DFT results

Task: estimate the DFT-r2SCAN result for the (110) surface of NbVMn2 (P4/mmm) (4.1 Å film) (remark: doubtful).
Answer: γ_surf 2.07 J m-2

Q: What does DFT-r2SCAN give for the (001) surface of MnSbTe (P21/c) (11.8 Å film) (remark: doubtful: it includes the strain energy of another functional's geometry)?
A: The γ_surf is 0.36 J m-2.

Task: estimate the AM05 result for KCaSbI6(11-20) surface (P312) (7.8 Å film) (remark: doubtful: it includes the strain energy of another functional's geometry).
Answer: γ_surf 0.13 J m-2

Q: What does PET-OMat-S (machine-learned potential) give for PdSnSe2(11-20) surface (R-3m) (3.9 Å film)?
A: The γ_surf is 0.20 J m-2.